DFT-r2SCAN run on Al4O3(AsO4)2 [P-1] finished: magnetic moment = 0.00 μ_B/atom
DFT-r2SCAN run on VCr2C2 [Cmcm] finished: magnetic moment = 0.00 μ_B/atom
r2SCAN+rVV10 run on tetragonal Cd6Te5S [P-421m, tetragonal] finished: magnetic moment = 0.00 μ_B/atom
r2SCANh run on monoclinic Y11Ga20AlO48 [C2, monoclinic] finished: magnetic moment = 0.00 μ_B/atom
DFT-r2SCAN run on Sc2HfO5 [Cmcm] finished: magnetic moment = 0.00 μ_B/atom
r2SCAN+rVV10 run on monoclinic BaLaBeO3F [C2/m, monoclinic] finished: magnetic moment = 0.00 μ_B/atom
r2SCAN+rVV10 run on triclinic Li5Ga11Sb6SiSe12 [P1, triclinic] finished: magnetic moment = 0.00 μ_B/atom
r2SCAN+rVV10 run on monoclinic Ba11Sb4Te5 [Cc, monoclinic] finished: magnetic moment = 0.00 μ_B/atom